Calculations on Rh<sub>3</sub>Te<sub>2</sub> in R32, No. 155 with r2SCAN meta-GGA yield a DOS within ~0.2 eV of E<sub>F</sub> of 0.608 states/eV per atom. With OFR2, we obtain for CrCo<sub>2</sub>Ge in P4/mmm, No. 123 (+1.6% (110) biaxial strain) a DOS within ~0.2 eV of E<sub>F</sub> of 0.424 states/eV per atom, an average electron speed at the Fermi level of 2.648 10⁵ m/s, a spin polarization P close to the Fermi level of 95.37 % and a largest single-site spin moment (m<sub>max</sub>) of 2.203 μB. With SOGGA, we obtain for NbPt<sub>3</sub> in Pmmn, No. 59 a DOS within ~0.2 eV of E<sub>F</sub> of 0.597 states/eV per atom. With r²SCAN+SOC, we obtain for WRu<sub>2</sub>Zn in Fm-3m, No. 225 a DOS within ~0.2 eV of E<sub>F</sub> of 0.131 states/eV per atom. Calculations on Ti<sub>2</sub>V<sub>2</sub>C<sub>3</sub> in R3m, No. 160 (-2% (0001) biaxial strain) with r2SCAN meta-GGA yield a DOS within ~0.2 eV of E<sub>F</sub> of 0.415 states/eV per atom, an energy relative to the unstrained structure of 12.89 meV/atom and an average in-plane stress (tensile positive) of -10.05 GPa. With DFT (PBEsol), we obtain for LiMg2La in Fm-3m a DOS within ~0.2 eV of E<sub>F</sub> of 0.615 states/eV per atom and an average electron speed at the Fermi level of 3.368 10⁵ m/s. With DFT (PBEsol), we obtain for Ti<sub>2</sub>Zr<sub>2</sub>O in P4/mmm, No. 123 (+1.6% (110) biaxial strain) a DOS within ~0.2 eV of E<sub>F</sub> of 1.071 states/eV per atom, an energy relative to the unstrained structure of 5.937 meV/atom and an average in-plane stress (tensile positive) of 3.883 GPa. With vdW-DF-C09, we obtain for Hf<sub>2</sub>TaS<sub>2</sub>Se<sub>4</sub> in P3m1, No. 156 (-0.8% axial strain in the [0001] direction) a DOS within ~0.2 eV of E<sub>F</sub> of 0.308 states/eV per atom. Calculations on Pt5CuP in P4/mmm (+2.4% uniaxial strain along [100], other dimensions held) with r2SCAN meta-GGA yield a DOS within ~0.2 eV of E<sub>F</sub> of 0.770 states/eV per atom, an energy relative to the unstrained structure of 7.691 meV/atom and a uniaxial stress σ (positive in tension) of 6.915 GPa. With vdW-DF-C09, we obtain for Zr<sub>5</sub>Te<sub>4</sub> in I4/m, No. 87 (+1.6% (001) biaxial strain) a DOS within ~0.2 eV of E<sub>F</sub> of 0.662 states/eV per atom. Calculations on Sc<sub>3</sub>Cd<sub>2</sub>In in P4/mmm, No. 123 with DFT (PBEsol) yield a DOS within ~0.2 eV of E<sub>F</sub> of 1.004 states/eV per atom, a G<sub>H</sub> of 31.58 GPa, an isotropic Young's modulus in the Voigt–Reuss–Hill (VRH) scheme of 83.26 GPa, an elastic stiffness constant C<sub>11</sub> of 91.48 GPa, an elastic stiffness constant C<sub>12</sub> of 67.18 GPa and an elastic stiffness constant C<sub>13</sub> of 70.67 GPa. Calculations on Ru<sub>2</sub>CoPt<sub>4</sub>Cu in P4/mmm, No. 123 (-0.5% (001) biaxial strain) with HSE06 hybrid DFT yield a DOS within ~0.2 eV of E<sub>F</sub> of 0.481 states/eV per atom, a spin polarization P close to the Fermi level of 15.95 % and a largest single-site spin moment (m<sub>max</sub>) of 2.393 μB. Calculations on Ca2Mg5Si3 in P4mm with r2SCAN meta-GGA yield a DOS within ~0.2 eV of E<sub>F</sub> of 0.216 states/eV per atom. With DFT (PBEsol), we obtain for β-ZrSi in Cmcm, No. 63 (uniaxially strained by +2.25% along [100], zero transverse strain) a DOS within ~0.2 eV of E<sub>F</sub> of 0.276 states/eV per atom, an average electron speed at the Fermi level of 4.627 10⁵ m/s, an energy relative to the unstrained structure of 6.158 meV/atom and a uniaxial stress σ (positive in tension) of 5.041 GPa. Calculations on LuNi<sub>2</sub> Laves phase with optPBE-vdW yield a DOS within ~0.2 eV of E<sub>F</sub> of 0.658 states/eV per atom. With r2SCAN meta-GGA, we obtain for Al<sub>3</sub>PtCu<sub>4</sub> in P2/m, No. 10 a DOS within ~0.2 eV of E<sub>F</sub> of 0.274 states/eV per atom.